First-principles data

With HSE06, we obtain for a Si dangling bond with C, C, N back bonds plus an extra Br, near the interface of nitrided SiO2 and 4H-SiC(11-20) (depth 0.7 Å in 4H-SiC, interface 2) (remark: one site in one model; the site was built around H, so may be tight; a lower structure may be missing; not checked against measurements) a binding energy (positive if bound) relative to a free Br atom (charge 0 before and after) of 2.72 eV, a binding energy (positive if bound) relative to a free Br atom (Fermi level at the VBM of 4H-SiC) of 1.31 eV, a binding energy (positive if bound) relative to a free Br atom (Fermi level at mid-gap of 4H-SiC) of 2.72 eV and a binding energy (positive if bound) relative to a free Br atom (Fermi level at the CBM of 4H-SiC) of 2.35 eV.
With r2SCAN, we obtain for a Si DB (N_3 back-bonds) with added Br, Si3N4 on polar GaN, near-interface (interface 2, GaN (000-1) (N face)/amorphous Si3N4, d = 1.0 Å into the Si3N4) (remark: one site in one model; the site was built around H, so may be tight; a lower structure may be missing; the defect moves or rebonds away from this site; not checked against measurements) a binding energy (positive if bound) relative to a free Br atom (charge +1 before and after) of 1.60 eV, a binding energy (positive if bound) relative to a free Br atom (charge 0 before and after) of 2.71 eV, a binding energy (positive if bound) relative to a free Br atom (Fermi level at the VBM of GaN) of 1.60 eV, a binding energy (positive if bound) relative to a free Br atom (Fermi level at mid-gap of GaN) of 1.60 eV and a binding energy (positive if bound) relative to a free Br atom (Fermi level at the CBM of GaN) of 2.70 eV.